Computed values

Within HSE06, ZrTeF2 (Pmmn) is found to have an onset of strong absorption (10 per μm) of 2.305 eV, a reflectance at 589 nm of 34.17 %, a refractive index at 589 nm of 3.803, an extinction coefficient at 589 nm of 0.202, a refractive index at 193 nm of 1.385 and an extinction coefficient at 193 nm of 1.565. Within HSE06, rhombohedral LiN3 (lithium azide) (R-3m, no. 166) is found to have a calculated band gap of 4.88 eV. Within HSE06, tetragonal BaCaMnO4 (I4mm, no. 107) (+1.5% strain along the [001] axis, no transverse cell relaxation) (remark: doubtful) is found to have a mean electron effective mass of 0.44 electron masses. Within r2SCAN, rhombohedral In3Ga3PAs5 (R3, no. 146) (+1% strain applied along the [0001] axis) (remark: doubtful: the gap is so narrow that the bands may be crossed or inverted) is found to have a calculated smallest direct gap of 0.081 eV. monoclinic Hf5Se3S (Cm, no. 8) (at the lattice parameters of Ti5Se3S) was studied in LDA, where its density of states within about 0.2 eV of the Fermi level equals 0.471 states/eV per atom. Within PBEsol, cubic MoIrCu4 (F-43m, no. 216) is found to have a density of states within about 0.2 eV of the Fermi level of 0.756 states/eV per atom, a shear modulus (Hill average) of 96.70 GPa, a Young's modulus (Hill average) of 255.6 GPa, an elastic constant C11 of 384.2 GPa, an elastic constant C12 of 166.4 GPa and an elastic constant C44 of 89.34 GPa. orthorhombic HfZrCdC (Amm2, no. 38) was studied in v2-sregTM, where its calculated band gap equals 0.00 eV. tetragonal Na2SrCdSb2 (P-4m2, no. 115) was studied in PBEsol (remark: doubtful), where its hole mass (harmonic mean over directions) equals 1.688 m_e.